| Formula | Symmetry | Case | Method | Remark | Result |
|---|---|---|---|---|---|
| Si2N2O | - | nitrogen recoil atom, sinoite-type, a > b > c, coordinated by 3 Si, 200-atom cell, T = 0 K, initial velocity along [0.24 -0.08 -1], 35° from a bond vector toward a neighbor, aimed to miss the Si atom 1.4 Å ahead by 1.0 Å | r2SCAN molecular dynamics | not checked against measurements | energy stored in the relaxed damage (after a recoil of 20.6 eV) 2.23 eV; energy stored in the relaxed damage (after a recoil of 22.6 eV) 2.23 eV; energy stored in the relaxed damage (after a recoil of 24.8 eV) 10.51 eV |
| GaP | F-43m, no. 216 | phosphorus recoil atom, PKA coordinated by 4 Ga, 144-atom supercell, 0 K, recoil direction [0.32 -0.48 1], 26° from the direction to a bonded neighbor, impact parameter 1.0 Å with the Ga atom 2.1 Å ahead, single trajectory, PKA energy 39.1 eV | r2SCAN | not checked against measurements | energy stored in the relaxed damage 5.31 eV |
| BN | - | boron recoil atom, hexagonal BN structure, atom with 3 N neighbours, 192 atoms at 0 K, lattice from r2SCAN+rVV10, recoil direction [-0.54 -0.46 1 0.4] (43° from a bond), passing 0.8 Å from the B atom 5.0 Å along the path, one run with a 32.6 eV recoil | RPBE on r2SCAN geometries | not checked against measurements; run without spin, though a magnetic state lies lower | energy stored in the relaxed damage 13.59 eV |
| SiO2 | - | silicon recoil atom, alpha-quartz lattice, 180-atom simulation box at 0 K, single 35.7 eV recoil event along [-0.06 -0.94 1 0.29] from a site 4-fold coordinated by O, 48° off head-on with a bonded neighbor, O atom 1.1 Å along and 1.2 Å off the launch line | HSE06 on r2SCAN geometries | not checked against measurements | energy stored in the relaxed damage 12.25 eV |
| WSe2 | - | recoiling W atom, 2H polytype, bonded to 6 Se, 150-atom cell at 0 K, at r2SCAN+rVV10's lattice, kicked along [-1 0.52 0.48 0.11], 36° from pointing at a bonded neighbour, on a line that passes 0.9 Å from the W atom 3.2 Å ahead, one trajectory after a recoil of 51.4 eV | PBEsol on r2SCAN geometries | not checked against measurements | energy stored in the relaxed damage 6.28 eV |
| GaSb | F-43m, no. 216 | gallium recoil atom, one 6.91 eV recoil event along [0.34 0.92 -1] in a 144-atom cell at 0 K, 4-fold coordinated by Sb, launched 49° from the vector to a bonded neighbour, initial line of flight passing 1.1 Å from the Ga atom 4.2 Å ahead | r2SCAN | not checked against measurements | energy stored in the relaxed damage 4.08 eV |
| WS2 | - | sulfur recoil atom, 2H polytype, bonded to 3 W, 150-atom supercell at 0 K, r2SCAN+rVV10 lattice, recoil along [-1 0.24 0.76 0.03], 38° off a bond direction, passing 0.9 Å from the S atom 3.0 Å ahead, single trajectory at 20.6 eV recoil | r2SCAN | not checked against measurements | energy stored in the relaxed damage 7.16 eV |
| MoS2 | - | sulfur recoil atom, 2H polytype, bonded to 3 Mo, 150-atom supercell at 0 K, r2SCAN+rVV10 lattice, recoil along [0.7 0.3 -1 0.48], 31° off a bond direction, passing 0.8 Å from the S atom 4.4 Å ahead, single trajectory at 51.4 eV recoil | PBEsol on r2SCAN geometries | not checked against measurements | energy stored in the relaxed damage 5.70 eV |
| SiC | P63mc | recoiling C atom, 4H polytype, on one of the polytype's inequivalent sites, bonded to 4 Si, 192-atom cell at 0 K, kicked about 3° off [000-1], 3° from pointing at a bonded neighbour, on a line that passes 0.1 Å from the Si atom 1.9 Å ahead, one trajectory after a recoil of 97.2 eV | HSE06 on r2SCAN geometries | not checked against measurements; run without spin, though a magnetic state lies lower | energy stored in the relaxed damage 17.89 eV |
| Si3N4 | - | nitrogen recoil atom, β-Si3N4, 3-fold-axis site, 3-coordinated (Si), 182 atoms at 0 K, PKA along hexagonal [-0.96 1 -0.04 0.97], 15° from the nearest bonded-neighbour direction, 0.5 Å impact parameter on the Si atom 1.7 Å ahead, single MD trajectory, ER = 42.8 eV | r2SCAN | not checked against measurements | energy stored in the relaxed damage 9.07 eV |
| AlSb | F-43m | recoiling Sb atom, bonded to 4 Al, 144-atom cell at 0 K, kicked along [0.17 -1 0.01], 48° from pointing at a bonded neighbour, on a line that passes 1.8 Å from the Al atom 4.8 Å ahead, one trajectory after a recoil of 14.3 eV | HSE06 on r2SCAN geometries | not checked against measurements | energy stored in the relaxed damage 7.22 eV |